Simulation summary

HSE06 hybrid DFT run on hexagonal La2O3, substitutional copper on the lanthanum site, charge +2, spin 1, about C1 symmetry, nucleus: O with 3 La at 2.28 to 2.36 Å, 3.23 Å from the atom with the most spin (remark: a lower, rearranged state exists) finished: principal component of A(¹⁷O) with the smallest absolute value = 0.76 MHz, intermediate-magnitude principal value of the ¹⁷O hyperfine tensor = -0.83 MHz, ¹⁷O principal hyperfine coupling constant (largest in magnitude) = -10.7 MHz, core-polarisation term of the isotropic ¹⁷O HFCC = 3.71 MHz